First-principles data

At the GGA-PBEsol level, the (110) Ba1 Ca1 Sr4 surface [P4/mmm, tetragonal] (6.7 Å thin film) (remark: doubtful: the cells may differ in a second way, such as a distortion that only some of them made, so their differences needn't come from the stated change) shows a surface energy of 0.40 J/m2.

According to r2SCAN+SOC, the (11-20) surface of SrPtAs [P-6m2] (10.6 Å film) has a work function of 3.70 eV.

At the HSE level, the Al_{Ga} defect in Ga1 O6 Sc3 [Cmc21, orthorhombic] (1/4 substitution) shows a theoretical widest gap near the Fermi level of 5.871 eV and a theoretical gap between filled and empty levels of 5.871 eV.

According to optB88-vdW, the (001) Cu3 Hf1 Zr1 surface [Cmcm, orthorhombic] (8.4 Å thin film) has a work function of 4.26 eV.

At the HSE level, the Cl_{O} defect (5-fold site) in GdFeO3-type YTiO3 (1/24 substitution) (remark: doubtful: it includes the strain energy of another functional's geometry) shows a substitution energy of 5.36 eV.

At the HSE level, the (10-10) Ir1 La3 Ni2 Zn3 surface [P-62m, hexagonal] (18.5 Å thin film) shows a density of states within about 0.2 eV of the Fermi level of 0.557 states/eV per atom.

At the GGA-PBEsol level, the Sr_{K} defect in K1 Na1 O6 Ru2 [C2/c, monoclinic] (1/4 substitution) (remark: not the ground state) shows a largest spin moment on one atom of 0.422 μB.

According to MACE-MPA-0 (machine-learned potential), HfTi3Mo4N4 [I4mm] has a transverse speed of sound in a polycrystal of 3.436 km/s and an elastic Debye temperature of 498.1 K.

According to GGA-PBEsol, Ba2 S3 Sr1 [P-3m1, trigonal] has a mean electron mass of 0.42 m_e.

According to DD-r2SCANH, the neutral Se_{S} defect (site 1 of 3) in S5 Se1 Zn6 [C2, monoclinic] (36 atoms/cell) has a theoretical widest gap near the Fermi level of 3.547 eV and a theoretical gap between filled and empty levels of 3.547 eV.

At the r²SCAN level, the Ru_{Bi} defect in Bi2 O2 Se1 [I4/mmm, tetragonal] (1/18 substitution) (remark: doubtful: the run may have ended in a false, metastable or unconverged electronic or spin state) shows a theoretical widest gap near the Fermi level of 0.441 eV and a theoretical gap between filled and empty levels of 0.000 eV.

According to HSEsol, Hg substituting for Tl (9-fold site) in GdTl9Te6 [I4/m] (1 in 18) has a theoretical widest gap near the Fermi level of 0.474 eV, a net spin moment of the cell of 13 μB and a largest spin moment on one atom of 7.081 μB.

At the r²SCAN level, the S_{Br} defect in Br1 Cl2 Cs3 [P-3m1, trigonal] (1/4 substitution) shows a lattice constant a of 5.003 Å, a lattice constant c of 12.37 Å, a mean distance from the doped site to its 6 nearest neighbours of 3.604 Å and a change in volume per atom of -0.394 %.

According to HSE, RbScPo2 [R-3m] has a volume of 36.8 Å³/atom.

At the HSE level, the (100) Cu2 Ga1 Ni3 surface [Cmmm, orthorhombic] (3.7 Å thin film) shows a density of states within about 0.2 eV of the Fermi level of 0.354 states/eV per atom.

At the r²SCAN level, Ag1 Zn2 Zr1 [Cmcm, orthorhombic] shows a density of states within about 0.4 eV of the Fermi level of 0.474 states/eV per atom.